Simulation summary

Task: estimate the AMSET without the carriers' screening of phonons (r2SCAN's bands fitted to HSE06's, with spin-orbit coupling) result for LuCuTe₂ (space group P3m1) (temperature: 600, bands: hse06, carriers: electrons, doping: 20).
Answer: Seebeck coefficient with 10²⁰ electrons per cm³ at 600 K by AMSET -312 μV/K, peak power factor with electrons at 600 K by AMSET 54.1 μW/(cm K²) and peak figure of merit with electrons at 600 K for an assumed lattice 1.61